First-principles data

Cd4Hg2S5Se (space group P3m1) by PET-OMat-S (machine-learned potential) -> Voigt–Reuss–Hill shear modulus 16.56 GPa, E$_{VRH}$ 44.78 GPa, elastic stiffness constant C$_{11}$ 73.34 GPa, elastic stiffness constant C$_{12}$ 41.60 GPa, elastic stiffness constant C$_{13}$ 35.57 GPa, elastic stiffness constant C$_{33}$ 81.89 GPa
Al$_{2}$Cu$_{3}$Co$_{3}$ (space group Amm2, no. 38) by PET-OMat-S (machine-learned potential) -> Voigt–Reuss–Hill shear modulus 55.39 GPa, E$_{VRH}$ 148.1 GPa, Poisson's ratio ν$_{H}$ in the Hill approximation 0.337, longitudinal wave speed c$_{L}$ in a polycrystal 5.500 km s⁻¹, polycrystalline transverse sound velocity 2.729 km s⁻¹, θ$_{D}$ from the mean sound velocity 401.0 K
ZrMgN$_{2}$ (space group P3m1, no. 156) by PET-MAD-S 1.6 (machine-learned potential) -> Voigt–Reuss–Hill shear modulus 72.21 GPa, E$_{VRH}$ 188.9 GPa, elastic stiffness constant C$_{11}$ 318.5 GPa, elastic stiffness constant C$_{12}$ 111.0 GPa, elastic stiffness constant C$_{13}$ 68.03 GPa, elastic stiffness constant C$_{33}$ 345.2 GPa
FeTa$_{6}$P$_{2}$ (space group P$\bar{6}$2m, no. 189) by MACE-MPA-0 (machine-learned potential) -> Voigt–Reuss–Hill shear modulus 76.14 GPa, E$_{VRH}$ 206.2 GPa, elastic stiffness constant C$_{11}$ 339.3 GPa, elastic stiffness constant C$_{12}$ 210.2 GPa, elastic stiffness constant C$_{13}$ 180.0 GPa, elastic stiffness constant C$_{33}$ 306.9 GPa
Mg4Zn2Se5Te (space group P3m1) by PET-MAD-S 1.6 (machine-learned potential) -> Voigt–Reuss–Hill shear modulus 19.03 GPa, E$_{VRH}$ 50.40 GPa, elastic stiffness constant C$_{11}$ 74.59 GPa, elastic stiffness constant C$_{12}$ 35.12 GPa, elastic stiffness constant C$_{13}$ 30.94 GPa, elastic stiffness constant C$_{33}$ 88.25 GPa
Si$_{6}$H$_{12}$N$_{3}$OP (space group R3m, no. 160) by rVV10 -> Voigt–Reuss–Hill shear modulus 6.42 GPa, E$_{VRH}$ 16.42 GPa, elastic stiffness constant C$_{11}$ 19.46 GPa, elastic stiffness constant C$_{12}$ 5.90 GPa, elastic stiffness constant C$_{13}$ 10.13 GPa
Sc4Pd3Au (space group Pm) by MACE-MPA-0 (machine-learned potential) -> Voigt–Reuss–Hill shear modulus 26.87 GPa, E$_{VRH}$ 73.07 GPa, Poisson's ratio ν$_{H}$ in the Hill approximation 0.359, longitudinal wave speed c$_{L}$ in a polycrystal 4.067 km s⁻¹, polycrystalline transverse sound velocity 1.905 km s⁻¹, θ$_{D}$ from the mean sound velocity 237.2 K
AlWBa$_{2}$O$_{6}$ (space group Fm$\bar{3}$m, no. 225) by PET-MAD-S 1.6 (machine-learned potential) -> Voigt–Reuss–Hill shear modulus 105.7 GPa, E$_{VRH}$ 264.8 GPa, elastic stiffness constant C$_{11}$ 284.4 GPa, elastic stiffness constant C$_{12}$ 125.0 GPa, elastic stiffness constant C$_{44}$ 127.7 GPa, Poisson's ratio ν$_{H}$ in the Hill approximation 0.252
Ta$_{5}$Se$_{4}$ (space group I4/m, no. 87) by CHGNet 0.3.0 (machine-learned potential) -> Voigt–Reuss–Hill shear modulus 11.66 GPa, E$_{VRH}$ 32.74 GPa, elastic stiffness constant C$_{11}$ 71.16 GPa, elastic stiffness constant C$_{12}$ 51.34 GPa, elastic stiffness constant C$_{13}$ 51.35 GPa, elastic stiffness constant C$_{33}$ 64.33 GPa
SbN3 (space group R3) by MACE-MPA-0 (machine-learned potential) -> Voigt–Reuss–Hill shear modulus 13.39 GPa, E$_{VRH}$ 38.07 GPa, elastic stiffness constant C$_{11}$ 86.89 GPa, elastic stiffness constant C$_{12}$ 75.04 GPa, elastic stiffness constant C$_{13}$ 70.15 GPa, elastic stiffness constant C$_{33}$ 141.3 GPa
NbAlSc$_{2}$O$_{7}$ (space group C2/m, no. 12), C2/m order with 100% unlike pairs by SevenNet-l3i5 (machine-learned potential) -> Voigt–Reuss–Hill shear modulus 42.36 GPa, E$_{VRH}$ 114.0 GPa, maximum zone-centre phonon frequency ω$_{max}$ of the modelled cell 948.6 cm^-1, ΔE vs. Cm order 4.623 meV per atom, Poisson's ratio ν$_{H}$ in the Hill approximation 0.345, longitudinal wave speed c$_{L}$ in a polycrystal 7.069 km s⁻¹
double perovskite AgKCs$_{2}$F$_{6}$ by SevenNet-0 (machine-learned potential) (remark: doubtful: the cell is unstable against strain in DFT) -> Voigt–Reuss–Hill shear modulus 12.31 GPa, E$_{VRH}$ 32.39 GPa, elastic stiffness constant C$_{11}$ 54.79 GPa, elastic stiffness constant C$_{12}$ 16.45 GPa, elastic stiffness constant C$_{44}$ 9.09 GPa, Poisson's ratio ν$_{H}$ in the Hill approximation 0.315
Y2CuAgO4 (space group P-6m2) by MACE-MPA-0 (machine-learned potential) -> Voigt–Reuss–Hill shear modulus 32.85 GPa, E$_{VRH}$ 89.29 GPa, elastic stiffness constant C$_{11}$ 159.9 GPa, elastic stiffness constant C$_{12}$ 57.32 GPa, elastic stiffness constant C$_{13}$ 72.85 GPa, elastic stiffness constant C$_{33}$ 250.9 GPa
BiKSTe (space group R3m, no. 160) by DFT-PBEsol -> Voigt–Reuss–Hill shear modulus 18.69 GPa, E$_{VRH}$ 47.20 GPa, elastic stiffness constant C$_{11}$ 64.12 GPa, elastic stiffness constant C$_{12}$ 19.49 GPa, elastic stiffness constant C$_{13}$ 20.98 GPa
RuTaGe (space group P$\bar{6}$m2, no. 187) by PET-OMAD-S (machine-learned potential) -> Voigt–Reuss–Hill shear modulus 75.35 GPa, E$_{VRH}$ 202.9 GPa, elastic stiffness constant C$_{11}$ 360.6 GPa, elastic stiffness constant C$_{12}$ 214.0 GPa, elastic stiffness constant C$_{13}$ 120.2 GPa, elastic stiffness constant C$_{33}$ 361.8 GPa
Al$_{3}$InAsSb$_{3}$ (space group Pmm2, no. 25) by DFT-PBEsol -> Voigt–Reuss–Hill shear modulus 27.74 GPa, E$_{VRH}$ 71.12 GPa, Poisson's ratio ν$_{H}$ in the Hill approximation 0.282, Vickers hardness (empirical model) 4.189 GPa, longitudinal wave speed c$_{L}$ in a polycrystal 4.465 km s⁻¹